With r²SCAN with HSE06 band edges, we obtain for the V_S defect in Ag₂Ga₂SeS₃ [C2, monoclinic] (crystallographic site 4c, frac. coords. [0.25, 0.23, 0.29]) an E(2+/0) - E_VBM of 0.62 eV, an E_CBM - E(2+/0) of 1.41 eV, an E(0/-) - E_VBM of 1.64 eV and an E_CBM - E(0/-) of 0.39 eV. Calculations on the Al_Zn defect in Mg₂ZnO₃ [P-3m1, trigonal] with HSE06 yield an E(+/0) - E_VBM of 4.94 eV and an E_CBM - E(+/0) of 0.03 eV. With HSE06, we obtain for the Mg_In defect in Cu₂InAlSe₄ [I-42m, tetragonal] an E(0/-) - E_VBM of 0.08 eV and an E_CBM - E(0/-) of 1.10 eV. With HSE06, we obtain for F on Te's site in ZnIn2Te3Se [P1] (site 1a at 0.64 0.14 0.26) an E(+/-) - E_VBM of 1.02 eV and an E_CBM - E(+/-) of 0.63 eV. With HSE06, we obtain for the Sc_Mo defect in 2H-MoS₂ [P6₃/mmc, hexagonal] (remark: further charges may be stable) an E(0/-) - E_VBM of 0.11 eV, an E_CBM - E(0/-) of 1.34 eV, an E(-/2-) - E_VBM of 0.96 eV and an E_CBM - E(-/2-) of 0.49 eV. With DD-RSH-CAM, we obtain for the Vac_O defect in SrVO₂(SeO₃)F [Pbca, orthorhombic] (crystallographic site 8c, frac. coords. [0.13, 0.61, 0.39]) (remark: further charges may be stable) an E(2+/+) - E_VBM of 3.27 eV, an E_CBM - E(2+/+) of 3.07 eV, an E(+/0) - E_VBM of 3.69 eV and an E_CBM - E(+/0) of 2.65 eV. With PBE0, we obtain for Lu_Hf-Liᵢ in monoclinic HfO₂ [P2₁/c, monoclinic] (remark: some electrons of Lu_Hf–Li_i(-1) may be the host's own; some electrons of Lu_Hf–Li_i(-2) may be the host's own) an E(-/2-) - E_VBM of 6.00 eV. Calculations on Sn_Ga-Zr_Ga in β-Ga₂O₃ [C2/m, monoclinic] with PBE0 (remark: at or just beyond a band edge in HSE06) yield an E(2+/0) - E_VBM of 4.68 eV and an E_CBM - E(2+/0) of 0.22 eV. Calculations on the Hg_Ba defect in BaHgSe₂ [Pmc2₁, orthorhombic] (2a (0, 0.39, 0.32)) with HSE06 (remark: further charges may be stable) yield an E(2+/0) - E_VBM of 0.12 eV, an E_CBM - E(2+/0) of 1.45 eV, an E(0/2-) - E_VBM of 1.45 eV and an E_CBM - E(0/2-) of 0.11 eV. With r²SCAN with HSE06 band edges, we obtain for the U_Pb defect in PbUO₄ [Pbcm, orthorhombic] (remark: further charges may be stable) an E(+/-) - E_VBM of 1.83 eV, an E_CBM - E(+/-) of 1.30 eV, an E(-/2-) - E_VBM of 1.99 eV and an E_CBM - E(-/2-) of 1.15 eV. With HSE06, we obtain for the Cuᵢ defect in Cu₂GeS₃ [Imm2, orthorhombic] an E(+/0) - E_VBM of 0.62 eV and an E_CBM - E(+/0) of 0.02 eV. Calculations on the F_O defect in C₁₁H₁₀O₃ [P2₁, monoclinic] (2a (0.13, 0.5, 0.02)) with HSE06 yield an E(+/0) - E_VBM of 0.54 eV and an E_CBM - E(+/0) of 2.10 eV.